DFT-HSE06 run on baddeleyite-type HfO₂, interstitial O, charge +1, spin 1/2, about C1 symmetry, nucleus: O with 1 O at 1.38 Å and 3 Hf at 2.17 to 2.34 Å, 1.38 Å from the atom with the most spin finished: isotropic hyperfine parameter a for ¹⁷O = -18.4 MHz, electron–nuclear dipolar coupling constant T for ¹⁷O (A∥ = A_iso + 2T) = -29.7 MHz, ¹⁷O NQCC = -15.7 MHz, nuclear quadrupole coupling asymmetry η = 0.25, Voronoi spin population of the atom = 0.142 electrons, s-projected spin magnetization within the atom's PAW sphere = 0.003 electrons
r2SCAN on HSE06 geometries run on corundum (Al₂O₃), C replacing O, charge -1, spin 1/2, about C2 symmetry, nucleus: O with 4 Al at 1.85 to 1.96 Å, 2.73 Å from the atom with the most spin, mean of 2 alike (remark: in a test radical the isotropic part was over 25% off the all-electron value) finished: isotropic hyperfine parameter a for ¹⁷O = -33.0 MHz, electron–nuclear dipolar coupling constant T for ¹⁷O (A∥ = A_iso + 2T) = -5.97 MHz